Crystal, System, Functional, Remark, "Solute segregation energy, referenced to a substitutional site in bulk Mo (negative values favour segregation) [eV]"
Cl at the bcc Mo Σ13 (431)[1̄11] symmetric tilt boundary, "lowest-energy interstitial site, one solute atom per 1.01 nm²", r2SCAN meta-GGA, this method missed its lab check, -1.75